With r²SCAN, we obtain for interstitial H near the interface of monoclinic HfO2(001) on amorphous SiO2 (1.6 Å into the amorphous SiO2 from interface 1, bonded to 1 O at charge +1, bonded to 1 Si at charge -1) (remark: one site in one model; one charge is only metastable; includes a wider rearrangement of the stack; the H stays a proton, with its electrons on the stack's own atoms; the same calculation in HSE06 missed its lab check) a thermodynamic transition level ε(+1/0) referenced to the valence band maximum of monoclinic HfO2 of 4.59 eV.